DFT results

Ir4Si3As (No. 6), pair: As Si by a learned potential => minimum MLIP antisite pair formation energy (cells relaxed with the MLIP, not with DFT) -0.11 eV, ΔE of the lowest-energy other atomic arrangement vs. the reference crystal by machine-learning force field (minimal cells, or any cell if clearly more stable than the reference, MLFF-relaxed and not DFT-relaxed) -9 meV/atom
LiNaB2C2 (No. 194), pair: Li Na by a learned potential => minimum MLIP antisite pair formation energy (cells relaxed with the MLIP, not with DFT) 0.71 eV, ΔE of the lowest-energy other atomic arrangement vs. the reference crystal by machine-learning force field (minimal cells, or any cell if clearly more stable than the reference, MLFF-relaxed and not DFT-relaxed) 5 meV/atom
RbTlCdSe3 (Cc), pair: Cd Tl by a learned potential => minimum MLIP antisite pair formation energy (cells relaxed with the MLIP, not with DFT) 0.30 eV, ΔE of the lowest-energy other atomic arrangement vs. the reference crystal by machine-learning force field (minimal cells, or any cell if clearly more stable than the reference, MLFF-relaxed and not DFT-relaxed) 7 meV/atom
LaRu2RhB2 (Cmmm), pair: Rh Ru by a learned potential => minimum MLIP antisite pair formation energy (cells relaxed with the MLIP, not with DFT) 0.02 eV, ΔE of the lowest-energy other atomic arrangement vs. the reference crystal by machine-learning force field (minimal cells, or any cell if clearly more stable than the reference, MLFF-relaxed and not DFT-relaxed) -2 meV/atom
Ti2ScB4C (No. 166), pair: Sc Ti by a learned potential => minimum MLIP antisite pair formation energy (cells relaxed with the MLIP, not with DFT) 0.41 eV, ΔE of the lowest-energy other atomic arrangement vs. the reference crystal by machine-learning force field (minimal cells, or any cell if clearly more stable than the reference, MLFF-relaxed and not DFT-relaxed) 29 meV/atom
Ta3Ru2 (R-3m) by a learned potential => minimum MLIP antisite pair formation energy (cells relaxed with the MLIP, not with DFT) -0.10 eV, ΔE of the lowest-energy other atomic arrangement vs. the reference crystal by machine-learning force field (minimal cells, or any cell if clearly more stable than the reference, MLFF-relaxed and not DFT-relaxed) -9 meV/atom